First-principles data

1. GdLa2O3(10-10) [P-3m1, trigonal], 9.2-Å-thick slab: r²SCAN total magnetic moment per atom 1.21 μB per atom
2. CoPdP(100) [P4/nmm, tetragonal], 3.6-Å-thick slab: TM (remark: doubtful: it includes the strain energy of another functional's geometry) surface energy per unit area 2.09 J/m^2
3. YCu4Al2 [I4/mmm, tetragonal]: r²SCAN near-Fermi-level density of states (DOS, window half-width ≈ 0.4 eV) 0.348 states/eV per atom
4. zinc blende beryllium monosulfide [F-43m, cubic], bismuth atom occupying a sulfur lattice site, sublattice concentration 1/27: TASK net spin magnetic moment per cell 0.993 Bohr magnetons, max. atomic spin moment ms 0.346 Bohr magnetons
5. Ti4MnIr, (110) film, about 8 Å thick, with Co for the outermost Ir: GGA-PBEsol E_vac − EF 4.16 eV
6. Hf2AsP [P63/mmc, hexagonal], neutral vacant arsenic site, 32-atom host supercell: r²SCAN mean outward relaxation of the nearest neighbours around the defect 0.054 angstrom, largest host-atom relaxation distance 0.063 angstrom
7. Ba2InTe4 [P21/m, monoclinic], yttrium atom occupying a barium lattice site (11-fold site), sublattice concentration 1/8: HSE (remark: doubtful: the cells may differ in a second way, such as a distortion that only some of them made, so their differences needn't come from the stated change) near-Fermi-level density of states (DOS, window half-width ≈ 0.4 eV) 0.090 states/eV per atom
8. Ba2Pd6AlSb [R-3m, rhombohedral]: optB88-vdW calculated band gap 0.00 eV
9. Ga6AlSb7 [P1], Si substituting for Ga (site 5 of 6), 1 in 12: LDA (remark: doubtful: it includes the strain energy of another functional's geometry) energy of substitution 1.14 eV
10. Cu6BiO8 [Fm-3m, cubic], neutral interstitial carbon atom, 30-atom host supercell: LDA near-Fermi-level density of states (DOS, window half-width ≈ 0.4 eV) 0.469 states/eV per atom
11. Hf4BN3 [Pm-3m], neutral Hf vacancy (next to 6 N), 32-atom cell: LDA near-Fermi-level density of states (DOS, window half-width ≈ 0.4 eV) 0.211 states/eV per atom
12. Ni(dca)2 [P42/mnm, tetragonal], gallium atom occupying a nickel lattice site, sublattice concentration 1/4: GGA-PBEsol energy of substitution -1.20 eV
13. BaRh2Sb(10-10) [R-3m, rhombohedral], 6.5-Å-thick slab: MACE-MPA-0 (machine-learned potential) surface energy per unit area 0.98 J/m^2
14. Cs4RhO4 [I4/m], (100) surface, 12.9 Å film: HSE (remark: not the ground state) electron affinity 0.97 eV
15. Ta2NbW4 [Cm, monoclinic], neutral vacant tungsten site (site 3 of 4), 28-atom host supercell: HSE near-Fermi-level density of states (DOS, window half-width ≈ 0.4 eV) 0.613 states/eV per atom
16. NaAlI4 [I-4], (100) surface, 14.3 Å film: r2SCAN+rVV10 calculated band gap 4.38 eV
17. Co3C2Se2O10 [C2/m, monoclinic], iron atom occupying a cobalt lattice site (site 1 of 2), sublattice concentration 1/6: r²SCAN calculated largest energy gap near the Fermi level 0.964 eV, calculated ε(lowest unoccupied) − ε(highest occupied) 0.316 eV
18. Sc2O(101) [I41/amd, tetragonal], 11.9-Å-thick slab: r²SCAN E_vac − EF 3.12 eV
19. Ga3AlSb4 [Pm, monoclinic], cadmium atom occupying an aluminum lattice site, sublattice concentration 1/4: r2SCAN+rVV10 energy of substitution 0.78 eV
20. Hf3AlC [Cmcm, orthorhombic]: r²SCAN ρ_calc 11.04 g/cc, average nearest-neighbor distance 2.395 angstrom, lattice parameter a 3.348 angstrom, lattice parameter b 11.47 angstrom, c lattice constant 9.003 angstrom, average bond length from Hf to its 2 closest atoms 2.276 angstrom
21. NbCo5 [F-43m], neutral Co vacancy (16-fold site), 24-atom cell: HSE12s near-Fermi-level density of states (DOS, window half-width ≈ 0.4 eV) 0.313 states/eV per atom, spin polarization P close to the Fermi level -7.34 %, net spin magnetic moment per cell 29.94 Bohr magnetons, max. atomic spin moment ms 2.106 Bohr magnetons
22. half-Heusler NiMnSb(110), 8.2-Å-thick slab: LDA surface energy per unit area 1.73 J/m^2
23. CeNi2Ge2(100) [I4/mmm, tetragonal], 6.1-Å-thick slab: PBEsol+SOC total magnetic moment per atom 0.10 μB per atom
24. Hf7TaC6N2 [Cm, monoclinic], neutral vacant hafnium site (site 7 of 7), relative to the pure elements, supercell of 48 atoms: r²SCAN defect formation energy 7.11 eV